[HSE06-D3(BJ)//r²SCAN+rVV10] GaF3(01-12) at its fivefold site, reaction Ga(HCOO)2* + F* + HCOOH(g) → Ga(HCOO)3* + HF(g) at a top Ga atom (originally bonded to 5 F), simulation cell with a 2.01 nm² cross-section parallel to the surface (remark: not checked against measurements; a state may be metastable): reaction energy of ligand uptake = 0.46 eV
[HSE06-D3(BJ)//r²SCAN+rVV10] MnCl2 (10-14), reaction Mn* + TMEDA(g) → Mn(TMEDA)* (TMEDA = tetramethylethylenediamine) at a top Mn atom (originally bonded to 5 Cl), simulation cell with a 1.58 nm² cross-section parallel to the surface (remark: not checked against measurements): reaction energy of ligand uptake = -1.58 eV
[rev-vdW-DF2//r²SCAN+rVV10] HfOF2 (amorphous), reaction Hf* + F* + Hhfac(g) → Hf(hfac)* + HF(g) at a top Hf atom (originally bonded to 6 F), simulation cell with a 1.39 nm² cross-section parallel to the surface (remark: not checked against measurements; a state may be metastable; one site of one small amorphous model): reaction energy of ligand uptake = -0.14 eV
[RPBE//r²SCAN+rVV10] HfO2(-111) (monoclinic phase, bare surface), reaction Hf* + Hacnac(g) → Hf(acnac)* + H* (on O) (acnac = 4-iminopent-2-en-2-olate) at a top Hf atom (originally bonded to 6 O), simulation cell with a 1.31 nm² cross-section parallel to the surface (remark: not checked against measurements): reaction energy of ligand uptake = -0.53 eV
[ωB97M-V//r²SCAN+rVV10] ScF3(100) at its fivefold site, reaction ScBr2* + F* + HBr(g) → ScBr3* + HF(g) at a top Sc atom (originally bonded to 5 F), simulation cell with a 1.62 nm² cross-section parallel to the surface (remark: not checked against measurements; a state may be metastable): reaction energy of ligand uptake = 0.57 eV
[rev-vdW-DF2//r²SCAN+rVV10] fluorinated α-Al2O3(0001), θ(F) = 10.2 nm⁻², reaction Al* + F* + Hacac(g) → Al(acac)* + HF(g) at a top Al atom (originally bonded to 3 F and 3 O), 1.37 nm² supercell with the surface rebuilt (remark: not checked against measurements; the starting site has a lower form; the surface has many rebuilt forms, and lower ones may exist): reaction energy of ligand uptake = -1.46 eV
[RPBE//r²SCAN+rVV10] Ru(0001) with a single adatom, reaction Ru* + Hhfac(g) → Ru(hfac)* + 0.5 H2(g) at the added Ru atom (originally bonded to 3 Ru), simulation cell with a 1.57 nm² cross-section parallel to the surface (remark: not checked against measurements; its electronic state is in doubt): reaction energy of ligand uptake = 0.56 eV
[r²SCAN+rVV10] surface-fluorinated wurtzite ZnO(10-10), θ(F) = 11.9 nm⁻², reaction Zn* + PMe3(g) → Zn(PMe3)* at a top Zn atom (originally bonded to 4 F and 1 O), simulation cell with a 1.34 nm² cross-section parallel to the surface (remark: not checked against measurements; a state may be metastable; the surface is metastable, as it has a lower form): reaction energy of ligand uptake = -1.50 eV
[ωB97M-V//r²SCAN+rVV10] ZrF4 (amorphous), reaction Zr(CH3)2* + F* + CH4(g) → Zr(CH3)3* + HF(g) at a top Zr atom (originally bonded to 6 F), simulation cell with a 1.39 nm² cross-section parallel to the surface (remark: not checked against measurements; one site of one small amorphous model): reaction energy of ligand uptake = 2.98 eV
[rev-vdW-DF2//r²SCAN+rVV10] ZrO2(-111) (monoclinic phase, bare surface), reaction Zr(HCOO)* + HCOOH(g) → Zr(HCOO)2* + H* (on O) at a top Zr atom (originally bonded to 6 O), simulation cell with a 1.33 nm² cross-section parallel to the surface (remark: not checked against measurements; a state may be metastable): reaction energy of ligand uptake = -1.66 eV
[RPBE//r²SCAN+rVV10] YF3 (010), reaction Y(NMe2)2* + F* + HNMe2(g) → Y(NMe2)3* + HF(g) at a top Y atom (originally bonded to 8 F), simulation cell with a 1.66 nm² cross-section parallel to the surface (remark: not checked against measurements; a state may be metastable): reaction energy of ligand uptake = 3.83 eV
[HSE06-D3(BJ)//r²SCAN+rVV10] uncovered (110) surface of SnO2 in the rutile structure, reaction Sn(OCH3)2* + CH3OH(g) → Sn(OCH3)3* + H* (on O) at a top Sn atom (originally bonded to 5 O), simulation cell with a 1.29 nm² cross-section parallel to the surface (remark: not checked against measurements; a state may be metastable; sensitive to the slab's thickness): reaction energy of ligand uptake = -0.77 eV
[ωB97M-V//r²SCAN+rVV10] HfF4(100), reaction Hf(CH3)2* + F* + CH4(g) → Hf(CH3)3* + HF(g) at a top Hf atom (originally bonded to 6 F), 1.52 nm² cell (remark: not checked against measurements): reaction energy of ligand uptake = 3.09 eV
[ωB97M-V//r²SCAN+rVV10] (11-20) facet of α-AlF3, reaction Al* + F* + Sn(acac)2(g) → Al(acac)* + SnF(acac)(g) at a top Al atom (originally bonded to 5 F), simulation cell with a 1.39 nm² cross-section parallel to the surface (remark: not checked against measurements): reaction energy of ligand uptake = -1.72 eV
[HSE06-D3(BJ)//r²SCAN+rVV10] clean (010)-oriented β-Ga2O3 slab, reaction Ga(tfac)2* + Htfac(g) → Ga(tfac)3* + H* (on O) (tfac = trifluoroacetylacetonate) at a top Ga atom (originally bonded to 3 O), simulation cell with a 1.37 nm² cross-section parallel to the surface (remark: not checked against measurements; a state may be metastable; crowded by its periodic images; the surface is metastable, as it has a lower form): reaction energy of ligand uptake = -2.05 eV
[r²SCAN+rVV10] ZnF2(110) with one added ZnF2 unit, reaction Zn* + F* + HCl(g) → ZnCl* + HF(g) at the added Zn atom (originally bonded to 5 F), 1.65 nm² cell (remark: not checked against measurements): reaction energy of ligand uptake = -0.41 eV